{"formula": "amorphous SiO2 with 4.1 OH/nm²", "case": "reaction [CHO2]* + Ru(tmm)(CO)3 → [CHO2]Ru(tmm)(CO)2* + CO (Ru(tmm)(CO)3 = tricarbonyl(trimethylenemethane)ruthenium) at a full inhibitor layer of HCOOH (bound by HCOOH + OH* → CHO2* + H2O; 4.1 per nm²), 1.45 nm² cell, gas at 10 Pa", "xc": "transition-state theory on ωB97M-V//r2SCAN+rVV10", "remark": "not checked against measurements; an unconfirmed saddle; one patch of a glass that a learned potential made; the slab has a lower form; with estimated vibrations", "log10 of the rate constant of the reaction from the adsorbed state in s⁻¹ (250 °C)": -5.0}